First-principles data

We ran ωB97M-V/SMD//B3LYP-D4 on H2O2-driven In–As bond oxidation involving H3O⁺ in aqueous medium for a cluster mimicking InAs (In(OH)2(H2O)-AsH2) (3 extra explicit H2O, preassociated etchant at 1 mol/L, multistep oxidation) (remark: this method missed its lab check; the vibrations don't confirm a saddle; includes the metal's uptake of water; the metal may hold too few waters) and found that its electronic energy of the third transition state (In–As bond breaking) with respect to the separated reactants is -375.4 kJ mol⁻¹. We ran ωB97M-V/SMD//B3LYP-D4 on the aqueous cleavage of the Si-N bond of SiF3-NHSiH3 (a cluster model of silicon nitride) by HF2⁻ with NH4⁺ (3 further explicit waters, etchant at 1 mol/L, its parts already together, associative path) (remark: this method missed its lab check) and found that its electronic energy of TS3 (Si–O bond formation) relative to separated reactants is -80.9 kJ mol⁻¹ and its electronic energy of INT3 (adduct) relative to the separated reactants is -135.7 kJ mol⁻¹.